Simulation summary

alpha-K2CO3 by BSE on r²SCAN -> carbon K-edge XANES linear dichroic signal 25.90 Mb, BSE depth of the lowest-energy C K-edge XAS peak below the CBM 5.2 eV
K2CN2 [C2/m] by BSE on r²SCAN -> carbon K-edge XANES linear dichroic signal 19.30 Mb, BSE depth of the lowest-energy C K-edge XAS peak below the CBM 3.3 eV
CCl2F2 [Fdd2] by BSE on r²SCAN -> carbon K-edge XANES linear dichroic signal 21.32 Mb, BSE depth of the lowest-energy C K-edge XAS peak below the CBM 5.2 eV
K2PtC2 [P-3m1] by BSE on r²SCAN -> carbon K-edge XANES linear dichroic signal 4.30 Mb, BSE depth of the lowest-energy C K-edge XAS peak below the CBM 0.6 eV